Crystal, Symmetry, Case, Functional, Remark, Axial component (A∥ − A_iso)/2 of the ¹⁹⁵Pt hyperfine tensor [MHz]
MgO, "Fm-3m, no. 225", "substitutional Pt impurity at the Mg site, charge +1, spin 1/2, about D4h symmetry, nucleus: Pt with 6 O at 2.06 to 2.26 Å, part of the defect and with the most spin", PBEsol on HSE06 geometries, "transition-metal guests' couplings missed their lab check; the orbital term is left out, and may be large", 249